Compound	Space group	System	Method	Result
Cl<sub>2</sub>NiO<sub>6</sub>	P2<sub>1</sub>/c	-	r²SCAN+U	density 3.00 g/cm³; energy above competing phases 56 meV/atom
O<sub>8</sub>Sn<sub>3</sub>Zr	Immm	-	r²SCAN, Reuss's bound at 300 K	Reuss bulk modulus at 300 K by r2SCAN 198.3 GPa
Bi<sub>2</sub>PbSe<sub>4</sub>	R-3m	no spin	r²SCAN+rVV10	shear modulus 22.3 GPa; Young's modulus 55.7 GPa
Br<sub>8</sub>NOs<sub>2</sub>	C2/m	-	r2SCAN meta-GGA	distance of the first peak above the first inflection 0.4 eV
LaPd2PtB	P4mm	-	r2SCAN meta-GGA	resistivity at 300 K of a square wire 8 nm wide in r2SCAN 38.8 μΩ cm
Al<sub>10</sub>F<sub>36</sub>MgNiTl<sub>2</sub> (11-20) surface	P3m1	-	r2SCAN meta-GGA	ionization energy 7.62 eV
LiGa2	R-3m	-	r2SCAN meta-GGA	density 4.78 g/cm³; energy above competing phases 106 meV/atom; cohesive energy 2.61 eV/atom; states at Fermi level 0.33 per eV per atom
ReZr<sub>8</sub>	R-3	-	PET-MAD, in a cluster expansion on structures that the potential relaxed and DFT didn't	disordering temperature by a learned potential's cluster expansion 770 K; temperature of full disorder by a learned potential's cluster expansion 820 K; share of antisites at 1000 K by a learned potential's cluster expansion 88.8 %; ordering energy by a learned potential's cluster expansion 50 meV per atom